DFT results

| Compound | Symmetry | Method | Volume [Å³/atom] |
|---|---|---|---|
| In1 Sn1 V6 | Pm-3 | r2SCAN | 16.0 |
| Cd1 P1 S1 Se2 | C2/m | r2SCAN+rVV10 | 24.0 |